DFT results

1. free-standing β-Ga<sub>2</sub>O<sub>3</sub> (100) slab (C2/m phase) with 6 cation layers, indexed on a 12.2 × 3.0 × 5.8 Å cell, 2×1 supercell, clean, 1 Al substituting for Ga per 35 Å² cell in the second cation layer: PBEsol on r2SCAN+rVV10 geometries (remark: the same calculation in r2SCAN+rVV10 missed its lab check) segregation energy from the film's middle (negative if favorable) 0.126 eV per Al
2. unsupported (010) nanosheet comprising 6 cationic layers of orthorhombic Pca21-ZrO<sub>2</sub>, Ps ∥ c, clean 2×1 surface supercell, 1 Al_Zr and 1 H_i per 54 Å² cell, placed in cation layer 2: r2SCAN+rVV10 (remark: this method missed its lab check) segregation energy from the film's middle (negative if favorable) -0.678 eV per Al